- Fe$_5$Ge (space group No. 65): r2SCAN meta-GGA softest optical mode frequency at q = 0 (negative if unstable) 109.6 cm⁻¹
- CoTe$_5$ (space group No. 10), P = 3 GPa: DFT (PBEsol) softest optical mode frequency at q = 0 (negative if unstable) -55.29 cm⁻¹
- FeNi$_5$ (space group No. 65): MACE-MPA-0 (machine-learned potential) softest optical mode frequency at q = 0 (negative if unstable) 162.5 cm⁻¹
- Sc3N2S (space group Immm): DFT (PBEsol) softest optical mode frequency at q = 0 (negative if unstable) 140.4 cm⁻¹
- Ba2InO3Br (space group P4/nmm), -2% biaxial strain in the (001) plane: r2SCAN+D3(BJ) softest optical mode frequency at q = 0 (negative if unstable) 39.54 cm⁻¹, one-third of the trace of the high-frequency dielectric tensor 3.977, directionally averaged long-wavelength refractive index 1.994, optical birefringence (extraordinary minus ordinary) -0.003
- YRe₂Ga₂C (space group P4/mmm), cell parameters taken from YMn₂Ga₂C: HSE06 hybrid DFT softest optical mode frequency at q = 0 (negative if unstable) 70.34 cm⁻¹
- VWSe$_2$Te$_2$ (space group No. 156): r2SCAN+rVV10 softest optical mode frequency at q = 0 (negative if unstable) 22.52 cm⁻¹
- CaYPS (space group R3m): PET-OMAD-S (machine-learned potential) softest optical mode frequency at q = 0 (negative if unstable) 146.3 cm⁻¹
- Al$_2$CO (space group No. 166), P = 3 GPa: DFT (PBEsol) softest optical mode frequency at q = 0 (negative if unstable) 147.3 cm⁻¹, lattice thermal conductivity (κ$_{xx}$ + κ$_{yy}$ + κ$_{zz}$)/3 at 300 K 18.09 W/m-K, κ$_L$ (⊥ c, 300 K) 18.98 W/m-K, κ$_l$,avg (300 K, no isotope scattering) 18.11 W/m-K
- RaAlInTe$_4$ (space group No. 23), uniaxial strain ε = +2.4% along [100]: PET-MAD-S 1.6 (machine-learned potential) softest optical mode frequency at q = 0 (negative if unstable) 19.88 cm⁻¹
- F (space group P63/m), at 2 GPa: HSE06+D3 softest optical mode frequency at q = 0 (negative if unstable) -57.95 cm⁻¹
- VPd$_2$ (space group No. 71), uniaxial strain ε = -1.6% along [001]: PET-MAD-S 1.6 (machine-learned potential) softest optical mode frequency at q = 0 (negative if unstable) 135.0 cm⁻¹
- TaRhFe (space group P63/mmc): PET-OMat-S (machine-learned potential) softest optical mode frequency at q = 0 (negative if unstable) 77.28 cm⁻¹
- Lu$_2$Y$_2$GaN$_5$ (space group No. 166): DFT (PBEsol) softest optical mode frequency at q = 0 (negative if unstable) 59.95 cm⁻¹
- ordered Cs$_{1.5}$Na$_{0.5}$Mo$_{0.5}$W$_{0.5}$O$_4$ (space group No. 156), -1% equibiaxial strain in (0001): r2SCAN meta-GGA softest optical mode frequency at q = 0 (negative if unstable) 38.86 cm⁻¹, one-third of the trace of the high-frequency dielectric tensor 2.755, directionally averaged long-wavelength refractive index 1.660, optical birefringence (extraordinary minus ordinary) 0.030
- Mn$_2$Fe$_2$Ni (space group No. 107), uniaxial strain ε = +0.5% along [001]: r2SCAN meta-GGA softest optical mode frequency at q = 0 (negative if unstable) 103.0 cm⁻¹